First-principles data

AMSET (on r²SCAN's bands) predicts that ferroelectric barium aluminate (wavelength: 160, thickness: 2000, diameter: 50, bias: 3, gap: HSE06, bands: semilocal) (remark: without piezoelectric scattering) has a mobility of electrons in the photodiode of 15.6 cm²/(V s) and a mobility of holes in the photodiode of 0.4 cm²/(V s).
HSE predicts that Be2GeO4 in Pc, #7 has a theoretical least direct gap of 6.01 eV.
r²SCAN gives MgTi2O4 in R3m, #160 a theoretical band gap of 0.00 eV.
r²SCAN+DMFT at 600 K with no U on the anions, paramagnetic, at long wavelengths predicts that Ni15Ti4O24 in P-3m1 has a long-wave refractive index by DMFT of 2.22.
r²SCAN gives V15F32 in P-1, #2 (remark: the magnetic order is undecided) a largest atomic moment of 2.28 μB, a magnetisation of 0.94 T and a lead of parallel spins over the best other order of 1 meV per magnetic atom.
r²SCAN predicts that Ca4YScN4 in P2/m, #10 has a shear modulus of 23 GPa and a Young's modulus of 61 GPa.
HSE gives Ga(SeO4)F in Pnma, #62 a volume of 12.8 Å³ per atom.
r²SCAN predicts that Ca2Bi2O5 in P-1, #2 has a shear modulus of 27 GPa and a Young's modulus of 69 GPa.
r²SCAN+U gives Ba3HgCo2O6 in C2, #5 a magnetic moment of 0.00 μB per atom.
r²SCAN predicts that Ga6ON5 in P3m1, #156 has a lowest plasma frequency of any direction of 1.03 eV, a highest plasma frequency of any direction of 2.49 eV, a plasma frequency along a of 2.49 eV, a plasma frequency along b of 2.49 eV, a plasma frequency along c of 1.03 eV and a root-mean-square Fermi velocity of 3.47 10⁵ m/s.
GGA-PBEsol predicts that La2Y in I4/mmm, #139 has a density of 6.10 g/cm³, an energy above competing phases of 33 meV/atom and a states at Fermi level of 2.19 per eV per atom.
r²SCAN+rVV10 gives HfGeSi in Cmcm, #63 a shear modulus of 91 GPa and a Young's modulus of 221 GPa.